{"compound": "gas-phase dissociative electron attachment e⁻ + NiF(dmap) → Ni(dmap) + F⁻", "system": "dmap: 1-dimethylamino-2-propoxo", "method": "r²SCAN-D4//ωB97X-D3(BJ)", "remark": "not checked against measurements", "thermochemical reaction threshold ΔE(0 K) [eV]": 2.23}
{"compound": "clean Ru(0001)", "system": "(1-ethyl-1,4-cyclohexadiene)(ethylbenzene)ruthenium adsorbed on a full inhibitor layer of ethanol (bound by EtOH → C2H5O* + ½ H2; 5.7 per nm²), less one molecule per cell,, lateral cell area: 1.57 nm²", "method": "rev-vdW-DF2//r²SCAN+rVV10", "remark": "not checked against measurements; the inhibitors move aside, over an unknown barrier", "energy change on adsorption of the intact molecule (negative if bound) [eV]": -0.55}
{"compound": "free pair of neutral niobium and tin atoms", "system": "lowest state identified, negative values mean the tin end is negative", "method": "scalar-relativistic r²SCAN", "electric dipole moment at an internuclear distance of 2.4 Å [D]": -2.67}
{"compound": "a-In–Ga–Zn–O with cation ratio In:Ga:Zn = 2:1:1", "system": "In atom (bonded to 6 O; 2.99 Å from the defect) at an O vacancy holding two H (charge +2; as one H on metal and a hydroxyl; the missing O was bonded to 1 In, 1 Ga and 2 Zn; nearest metals In at 1.8 Å, Zn at 2.0 Å, Zn at 2.2 Å, Ga at 2.4 Å and Zn at 3.6 Å)", "method": "r2SCAN meta-GGA", "remark": "such values missed their lab check, which had only other elements; a learned potential made the glass", "quadrupole coupling constant C_Q of ¹¹⁵In [MHz]": 144, "ηQ": 0.74}
{"compound": "Zn adatom layer on the (111) face of rhodium", "system": "simulation cell of 1.01 nm² in the surface plane", "method": "rev-vdW-DF2", "remark": "not checked against measurements; lies above a mixture of thinner and denser layers in rev-vdW-DF2", "E_ads per adsorbate at 4.0 nm⁻² (average, negative = bound) [eV]": -1.77, "E_ads per adsorbate at 6.0 nm⁻² (average, negative = bound) [eV]": -1.81, "E_ads per adsorbate at 7.9 nm⁻² (average, negative = bound) [eV]": -1.82, "E_ads per adsorbate at 9.9 nm⁻² (average, negative = bound) [eV]": -1.86, "E_ads per adsorbate at 11.9 nm⁻² (average, negative = bound) [eV]": -1.87, "E_ads per adsorbate at 13.9 nm⁻² (average, negative = bound) [eV]": -1.91}
{"compound": "the gas-phase dissociation HOCH2CH2OH → HOCHCH2OH + H", "system": "parent molecule: ethylene glycol", "method": "B2GP-PLYP-D3(BJ)//ωB97X-D3(BJ)", "remark": "not checked against measurements", "BDE at 0 K [eV]": 3.91}
{"compound": "amorphous InGaZnO4 cooled from the melt at 3 K/ps", "system": "In atom (bonded to 5 O and 1 H; to 6 O without the defect; 1.92 Å from the defect) at an O vacancy holding one H (charge +1; as H on metal; the missing O was bonded to 3 In and 1 Zn; nearest metals Zn at 2.0 Å, In at 2.0 Å, In at 2.7 Å, In at 3.1 Å and Ga at 3.3 Å)", "method": "HSE06 on r²SCAN geometries", "remark": "such values missed their lab check, which had only other elements; a learned potential made the glass", "quadrupole coupling constant C_Q of ¹¹⁵In [MHz]": -196}
{"compound": "clean GaN(10-10) surface", "system": "neutral Ca atom on Ga's site, 1.32 nm² slab cell", "method": "RPBE//r²SCAN+rVV10", "remark": "r2SCAN+rVV10 missed its lab check", "total-energy difference E_2nd layer − E_6th layer [eV]": -0.40, "E(layer 3) − E(layer 6) [eV]": -0.54, "layer-6-to-layer-4 segregation energy, negative values favour segregation [eV]": -0.13}
{"compound": "AlN(0001) with its top Al layer fully capped by NH2 and NH3 in a 3:1 ratio", "system": "B atom (bonded to 3 Cl, and to N of the surface) of intact adsorbed BCl3, θ = 1.00 nm⁻²", "method": "HSE06 ΔSCF on r²SCAN+rVV10 geometries", "remark": "not checked against measurements; the slab has an unscreened polarization field", "ΔEB(B 1s) relative to B bound to 3 Cl in BCl3(g) [eV]": -3.53}
{"compound": "gas-phase ion-pair formation e⁻ + InMe(OSiH3) → In(OSiH3)⁺ + CH3⁻ + e⁻", "method": "ωB97M-V//ωB97X-D3(BJ)", "remark": "not checked against measurements", "thermochemical reaction threshold ΔE(0 K) [eV]": 9.82}
{"compound": "process NH3 + Si(OH)(OSiH3)3 → Si(OH)(NH2)(OSiH3)2 + SiH3(OH) in the aqueous phase", "system": "1 mol dm⁻³ in pure water, undissociated forms, no explicit solvent", "method": "PBE0-D3(BJ)/SMD//B3LYP-D4", "remark": "checked against only a few measurements", "ΔG at 25 °C [kJ/mol]": 48.5}
{"compound": "free pair of neutral nickel and antimony atoms", "system": "Φ = V/VC, with VC the bare-nucleus Coulomb repulsion, lowest electronic state found", "method": "scalar-relativistic r²SCAN", "remark": "not checked against measurements", "screening function χ at an internuclear separation of 1.3 Å": 0.00238, "screening function χ at an internuclear separation of 1.4 Å": 0.00158, "screening function χ at an internuclear separation of 1.5 Å": 0.00102, "screening function χ at an internuclear separation of 1.6 Å": 0.000610, "screening function χ at an internuclear separation of 1.8 Å": 0.000119, "screening function χ at an internuclear separation of 2 Å": -0.000104}